crystal & space group & functional & result \\
\hline
SrRuO3 & P63/mmc & DFT-r2SCAN & mean Bader charge (Sr) 1.67 e; mean Bader charge (Ru) 1.76 e; mean Bader charge (O) -1.14 e \\
CaLaPd₄Sn₂ intermetallic & P6̄m2 & DFT-r2SCAN & formation energy -0.81 eV/atom \\
Ba₂Ge₃SiZn₄ & P4̄m2 & DFT-r2SCAN & plasma frequency 4.75 eV; rms Fermi velocity 8.61 ×10⁵ m/s; resistivity times mean free path 21.1 ×10⁻¹⁶ Ω m²; lowest plasma frequency 2.00 eV; highest plasma frequency 5.64 eV; resistivity times mean free path along best axis 15.6 ×10⁻¹⁶ Ω m² \\
SrNi₅Sn₃ intermetallic & Cmcm & DFT-r2SCAN & states at the Fermi level per eV per atom of its element (Sr 4d) 0.32; states at the Fermi level per eV per atom of its element (Ni 3d) 0.60; states at the Fermi level per eV per atom of its element (Sn 5s) 0.043; states at the Fermi level per eV per atom of its element (Sn 5p) 0.42 \\